DFT results

At the PBEsol on HSE06 geometries level, an O vacancy (charge +2; 3.2 Å into the amorphous Al2O3 from the interface at the N face (000-1) of Al0.25Ga0.75N; nearest its centre are O at 2.4 Å, Al at 2.4 Å and Al at 2.5 Å) in a stack of Al2O3/Al0.25Ga0.75N(0001) (remark: atoms' shifts narrowly missed their lab check; one small model of the interface; the glass has partly ordered; includes a wider rearrangement of the stack; atoms move off their sites) shows an initial-state Al 2p binding-energy shift caused by the defect (one atom 3.2 Å from the defect's centre) of 0.71 eV, an initial-state Al 2p binding-energy shift caused by the defect (one atom 3.3 Å from the defect's centre) of 0.82 eV, an initial-state O 1s binding-energy shift caused by the defect (one atom 3.4 Å from the defect's centre, the lower in value of 2 sorts there) of -0.05 eV and an initial-state O 1s binding-energy shift caused by the defect (one atom 3.4 Å from the defect's centre, the higher in value of 2 sorts there) of 0.90 eV.

At the PBEsol on r2SCAN geometries level, interstitial O (2.1 Å into the amorphous Al2O3 from the electrode's outer plane; nearest its centre are O at 0.0 Å, Al at 1.9 Å and Ti at 1.9 Å) in a stack of TiN(001)/a-Al2O3/TiN(001) MIM structure with 5.2 added oxygen atoms per nm² (remark: atoms' shifts narrowly missed their lab check; one small model of the interface; the stack has a lower, rebuilt form; includes a wider rearrangement of the stack; atoms move off their sites) shows an initial-state Al 2p binding-energy shift caused by the defect (one atom 1.9 Å from the defect's centre) of 0.23 eV, an initial-state Ti 2p binding-energy shift caused by the defect (one atom 1.9 Å from the defect's centre) of -0.19 eV, an initial-state Ti 2p binding-energy shift caused by the defect (one atom 2.1 Å from the defect's centre) of 0.97 eV, an initial-state O 1s binding-energy shift caused by the defect (one atom 2.5 Å from the defect's centre) of -0.45 eV, an initial-state O 1s binding-energy shift caused by the defect (one atom 2.7 Å from the defect's centre) of -0.04 eV and an initial-state O 1s binding-energy shift caused by the defect (one atom 2.9 Å from the defect's centre) of 0.11 eV.